Simulation summary

We ran revPBE on cubic BAs (F-43m) and found that its highest Γ-point phonon frequency including LO-TO splitting is 674 cm⁻¹ and its wavenumber of the LO mode at the zone centre is 674 cm⁻¹. Measurements on it find a zone-centre LO phonon of 714 cm⁻¹ (zinc blende, Raman scattering).

We ran PBE+D3 on KF (Fm-3m) and found that its highest Γ-point phonon frequency including LO-TO splitting is 315 cm⁻¹ and its wavenumber of the LO mode at the zone centre is 315 cm⁻¹. Measurements on it find a zone-centre LO phonon of 330 cm⁻¹.

When Aurivillius-phase SrBi$_{2}$Nb$_{2}$O$_{9}$ (Cmc2$_{1}$) is calculated with r²SCAN+D3, the highest Γ-point phonon frequency including LO-TO splitting is 895 cm⁻¹.

We ran RPBE on K3SbS4 (Cmc21) and found that its highest Γ-point phonon frequency including LO-TO splitting is 367 cm⁻¹.

When Ta4AlC3 (P63/mmc) is calculated with revPBE (remark: the same as without the splitting, since it is a metal in revPBE), the highest Γ-point phonon frequency including LO-TO splitting is 696 cm⁻¹.

We ran HSE06+D3 on ZrSnS$_{3}$ (Pnma) and found that its highest Γ-point phonon frequency including LO-TO splitting is 359 cm⁻¹.

We ran AM05 on Nb$_{2}$AlC MAX phase (remark: the same as without the splitting, since it is a metal in AM05) and found that its highest Γ-point phonon frequency including LO-TO splitting is 659 cm⁻¹.

When beta-K$_{2}$SO$_{4}$ is calculated with DFT-PBE, the highest Γ-point phonon frequency including LO-TO splitting is 1139 cm⁻¹.

We ran r²SCAN+D4 on K2CrO4 (Pnma) and found that its highest Γ-point phonon frequency including LO-TO splitting is 993 cm⁻¹.

When tetragonal Na$_{3}$PS$_{4}$ is calculated with B3LYP, the highest Γ-point phonon frequency including LO-TO splitting is 553 cm⁻¹.

When diamond cubic Si is calculated with B3LYP, the highest Γ-point phonon frequency including LO-TO splitting is 518 cm⁻¹. When it is measured, the zone-centre LO phonon is 519 cm⁻¹ (diamond, 300 K).

We ran revPBE+D3 on rock-salt AgBr (Fm-3m) and found that its highest Γ-point phonon frequency including LO-TO splitting is 132 cm⁻¹ and its wavenumber of the LO mode at the zone centre is 132 cm⁻¹. In experiments on it, the zone-centre LO phonon is 138 cm⁻¹ (NaCl type).

We ran B3LYP on rock-salt SrSe (Fm-3m) and found that its highest Γ-point phonon frequency including LO-TO splitting is 196 cm⁻¹ and its wavenumber of the LO mode at the zone centre is 196 cm⁻¹. Measurements on it find a zone-centre LO phonon of 201 cm⁻¹.

When double perovskite Cs$_{2}$NaFeCl$_{6}$ is calculated with RPBE, the highest Γ-point phonon frequency including LO-TO splitting is 248 cm⁻¹.

When hausmannite (Mn$_{3}$O$_{4}$) is calculated with RPBE, the highest Γ-point phonon frequency including LO-TO splitting is 612 cm⁻¹.

We ran PBEsol, harmonic, on the crystal relaxed again in that on CuCrO2 (R-3m) and found that its highest Γ-point phonon frequency including LO-TO splitting is 727 cm⁻¹.